DFT results

Q: What does r2SCAN+rVV10 give for S4 Sn1 Zr1 in C2/m?
A: The electron affinity of the monolayer is 6.28 eV, the layer thickness between outermost atomic planes is 2.91 Å, the lattice strain on going from bulk to free-standing monolayer is 0.0 %, the layer-to-layer distance in the crystal is 5.93 Å and the closest atomic contact between neighboring layers is 3.67 Å.

Task: estimate the r2SCAN+rVV10 result for La2 O13 Te5 in P-1.
Answer: electron affinity of the monolayer 2.33 eV, layer thickness between outermost atomic planes 11.10 Å, layer-to-layer distance in the crystal 10.66 Å and closest atomic contact between neighboring layers 2.95 Å

Task: estimate the r2SCAN+rVV10 result for Cl6 Cu2 Te1 in R-3.
Answer: electron affinity of the monolayer 4.38 eV, layer thickness between outermost atomic planes 2.97 Å, lattice strain on going from bulk to free-standing monolayer 0.4 %, layer-to-layer distance in the crystal 5.93 Å and closest atomic contact between neighboring layers 3.62 Å

Q: What does r2SCAN+rVV10 give for CaSn3Cl8 in R-3m?
A: The electron affinity of the monolayer is 3.89 eV, the layer thickness between outermost atomic planes is 3.04 Å, the lattice strain on going from bulk to free-standing monolayer is -2.0 %, the layer-to-layer distance in the crystal is 5.43 Å and the closest atomic contact between neighboring layers is 3.54 Å.

Q: What does r2SCAN+rVV10 give for P2 Se6 Zn2 in C2/m?
A: The electron affinity of the monolayer is 3.90 eV, the layer thickness between outermost atomic planes is 3.35 Å, the lattice strain on going from bulk to free-standing monolayer is 0.0 %, the layer-to-layer distance in the crystal is 6.74 Å and the closest atomic contact between neighboring layers is 3.96 Å.

Task: estimate the r2SCAN+rVV10 result for Ca(H<sub>2</sub>PO<sub>4</sub>)<sub>2</sub>·H<sub>2</sub>O in P-1.
Answer: electron affinity of the monolayer 0.99 eV, layer thickness between outermost atomic planes 11.92 Å, layer-to-layer distance in the crystal 11.71 Å and closest atomic contact between neighboring layers 1.62 Å

Task: estimate the r2SCAN+rVV10 result for Bi2 Br8 Cs1 Cu1 in P-1.
Answer: electron affinity of the monolayer 4.36 eV, layer thickness between outermost atomic planes 4.26 Å, layer-to-layer distance in the crystal 6.14 Å and closest atomic contact between neighboring layers 3.74 Å

Task: estimate the r2SCAN+rVV10 result for CH<sub>5</sub>ClNO<sub>3</sub>PZn in P2<sub>1</sub>/c.
Answer: electron affinity of the monolayer 1.58 eV, layer thickness between outermost atomic planes 6.64 Å, layer-to-layer distance in the crystal 7.77 Å and closest atomic contact between neighboring layers 2.28 Å

Task: estimate the r2SCAN+rVV10 result for Au2 F8 Pd1 in C2/m.
Answer: electron affinity of the monolayer 7.11 eV, layer thickness between outermost atomic planes 2.50 Å, layer-to-layer distance in the crystal 3.68 Å and closest atomic contact between neighboring layers 2.64 Å

Q: What does r2SCAN+rVV10 give for Cu2 S4 W1 in I-42m?
A: The electron affinity of the monolayer is 4.10 eV, the layer thickness between outermost atomic planes is 2.58 Å, the lattice strain on going from bulk to free-standing monolayer is 0.0 %, the layer-to-layer distance in the crystal is 5.06 Å and the closest atomic contact between neighboring layers is 3.67 Å.

Q: What does r2SCAN+rVV10 give for Br1 H2 Pu1 in R-3m?
A: The electron affinity of the monolayer is 4.69 eV, the layer thickness between outermost atomic planes is 7.24 Å, the lattice strain on going from bulk to free-standing monolayer is 0.0 %, the layer-to-layer distance in the crystal is 10.37 Å and the closest atomic contact between neighboring layers is 3.83 Å.

Q: What does r2SCAN+rVV10 give for Li1 O2 Sb1 in P2<sub>1</sub>/c?
A: The electron affinity of the monolayer is 2.10 eV, the layer thickness between outermost atomic planes is 5.35 Å, the layer-to-layer distance in the crystal is 8.83 Å and the closest atomic contact between neighboring layers is 3.92 Å.

Task: estimate the r2SCAN+rVV10 result for Ir1 Nb1 Se4 in Pmn2<sub>1</sub>.
Answer: electron affinity of the monolayer 5.07 eV, layer thickness between outermost atomic planes 3.58 Å, lattice strain on going from bulk to free-standing monolayer -0.2 %, layer-to-layer distance in the crystal 6.21 Å and closest atomic contact between neighboring layers 3.60 Å

Q: What does r2SCAN+U+rVV10 give for Co1 O8 Re2 in P-3m1?
A: The electron affinity of the monolayer is 4.84 eV, the net magnetic moment of the monolayer is 3 μB per formula unit, the layer thickness between outermost atomic planes is 6.86 Å, the lattice strain on going from bulk to free-standing monolayer is 0.2 %, the layer-to-layer distance in the crystal is 5.90 Å and the closest atomic contact between neighboring layers is 3.16 Å.

Task: estimate the r2SCAN+rVV10 result for BiHgO2Cl in P21/m.
Answer: electron affinity of the monolayer 3.66 eV, layer thickness between outermost atomic planes 6.15 Å, layer-to-layer distance in the crystal 6.03 Å and closest atomic contact between neighboring layers 3.25 Å

Task: estimate the r2SCAN+rVV10 result for Ce1 I6 K2 in R-3.
Answer: electron affinity of the monolayer 5.67 eV, layer thickness between outermost atomic planes 3.50 Å, lattice strain on going from bulk to free-standing monolayer -0.7 %, layer-to-layer distance in the crystal 6.60 Å and closest atomic contact between neighboring layers 4.06 Å

Task: estimate the r2SCAN+rVV10 result for HfSnS4 in P2/m.
Answer: electron affinity of the monolayer 6.23 eV, layer thickness between outermost atomic planes 2.91 Å, lattice strain on going from bulk to free-standing monolayer 0.0 %, layer-to-layer distance in the crystal 5.93 Å and closest atomic contact between neighboring layers 3.67 Å

Q: What does r2SCAN+rVV10 give for Cl2 Pd1 Po1 in P2<sub>1</sub>/m?
A: The electron affinity of the monolayer is 5.62 eV, the layer thickness between outermost atomic planes is 6.54 Å, the layer-to-layer distance in the crystal is 7.31 Å and the closest atomic contact between neighboring layers is 3.46 Å.

Task: estimate the r2SCAN+rVV10 result for Ge1 S1 in Pmma.
Answer: electron affinity of the monolayer 4.81 eV, layer thickness between outermost atomic planes 4.25 Å, lattice strain on going from bulk to free-standing monolayer 0.0 %, layer-to-layer distance in the crystal 7.45 Å and closest atomic contact between neighboring layers 3.81 Å

Q: What does r2SCAN+rVV10 give for Cl3 F1 Sn2 in C2/m?
A: The electron affinity of the monolayer is 4.03 eV, the layer thickness between outermost atomic planes is 9.86 Å, the layer-to-layer distance in the crystal is 9.73 Å and the closest atomic contact between neighboring layers is 3.35 Å.

Q: What does r2SCAN+rVV10 give for As1 In1 Te3 in P2<sub>1</sub>/m?
A: The electron affinity of the monolayer is 5.16 eV, the layer thickness between outermost atomic planes is 7.04 Å, the layer-to-layer distance in the crystal is 10.24 Å and the closest atomic contact between neighboring layers is 3.95 Å.

Q: What does r2SCAN+rVV10 give for At1 Ca2 Cl3 in C2/m?
A: The electron affinity of the monolayer is 2.25 eV, the layer thickness between outermost atomic planes is 4.56 Å, the layer-to-layer distance in the crystal is 6.42 Å and the closest atomic contact between neighboring layers is 3.92 Å.

Task: estimate the r2SCAN+rVV10 result for Ga1 Te1 in P-6m2.
Answer: electron affinity of the monolayer 3.69 eV, layer thickness between outermost atomic planes 4.95 Å, lattice strain on going from bulk to free-standing monolayer -0.2 %, layer-to-layer distance in the crystal 8.46 Å and closest atomic contact between neighboring layers 4.23 Å

Task: estimate the r2SCAN+rVV10 result for Cl6 Pt1 Zn1 in C2.
Answer: electron affinity of the monolayer 5.32 eV, layer thickness between outermost atomic planes 2.69 Å, layer-to-layer distance in the crystal 5.73 Å and closest atomic contact between neighboring layers 3.60 Å

Q: What does r2SCAN+rVV10 give for Zn(NO<sub>3</sub>)<sub>2</sub>·2H<sub>2</sub>O in P2<sub>1</sub>/c?
A: The electron affinity of the monolayer is 3.69 eV, the layer thickness between outermost atomic planes is 4.92 Å, the layer-to-layer distance in the crystal is 5.58 Å and the closest atomic contact between neighboring layers is 1.85 Å.

Task: estimate the r2SCAN+rVV10 result for Ca3 S4 Sb2 Te2 in R-3m.
Answer: electron affinity of the monolayer 3.53 eV, layer thickness between outermost atomic planes 16.74 Å, lattice strain on going from bulk to free-standing monolayer 0.0 %, layer-to-layer distance in the crystal 20.00 Å and closest atomic contact between neighboring layers 4.03 Å

Q: What does r2SCAN+rVV10 give for Au1 In1 S2 in Pccm?
A: The electron affinity of the monolayer is 3.34 eV, the layer thickness between outermost atomic planes is 2.79 Å, the layer-to-layer distance in the crystal is 4.32 Å and the closest atomic contact between neighboring layers is 3.32 Å.

Task: estimate the r2SCAN+rVV10 result for Ba1 F10 Te2 in C2/c.
Answer: electron affinity of the monolayer 1.77 eV, layer thickness between outermost atomic planes 6.47 Å, layer-to-layer distance in the crystal 7.96 Å and closest atomic contact between neighboring layers 2.83 Å

Q: What does r2SCAN+rVV10 give for Ga1 H8 N4 Na1 in P2<sub>1</sub>/c?
A: The electron affinity of the monolayer is 1.27 eV, the layer thickness between outermost atomic planes is 6.94 Å, the layer-to-layer distance in the crystal is 6.52 Å and the closest atomic contact between neighboring layers is 2.09 Å.

Task: estimate the r2SCAN+rVV10 result for Cu1 P1 Se3 in C2/m.
Answer: electron affinity of the monolayer 5.40 eV, layer thickness between outermost atomic planes 3.49 Å, layer-to-layer distance in the crystal 6.69 Å and closest atomic contact between neighboring layers 3.80 Å

Task: estimate the r2SCAN+rVV10 result for Co1 S6 Ta2 in C2/m.
Answer: electron affinity of the monolayer 5.78 eV, layer thickness between outermost atomic planes 3.56 Å, layer-to-layer distance in the crystal 5.91 Å and closest atomic contact between neighboring layers 3.33 Å

Task: estimate the r2SCAN+rVV10 result for Au1 Br4 Li1 in P2<sub>1</sub>/c.
Answer: electron affinity of the monolayer 5.74 eV, layer thickness between outermost atomic planes 3.34 Å, layer-to-layer distance in the crystal 6.01 Å and closest atomic contact between neighboring layers 3.54 Å